DFT results

gas-phase reaction HfH4 → HfH3 + H
functional: a collision-limit estimate on ωB97M-V//PBE0-D3(BJ)
remark: not checked against measurements
upper-limit estimate of log10(k_∞ / s⁻¹) at T = 200 °C: -19.6
upper-limit estimate of log10(k_∞ / s⁻¹) at T = 300 °C: -13.2
upper-limit estimate of log10(k_∞ / s⁻¹) at T = 400 °C: -8.7